DFT results

Compound & Case & Method & Remark & out-of-plane IR intensity per cell [km/mol] \\
\hline
(101)-oriented alpha-cristobalite SiO2 with 4.9 Q3 Si-OH surface sites per nm² & band of the torsion of OH bonded to Si (one mode per cell) at the reacting site before the step Hf-O-H* + ZrCl4 → Hf-O-ZrCl3* + HCl (earlier: HfCl4 binds at O-H and loses Cl as HCl, then H2O replaces the grafted group's Cl with OH, releasing HCl (three times)), in-plane cell area of 1.6 nm² & DFT-PBEsol & not checked against measurements & 13 \\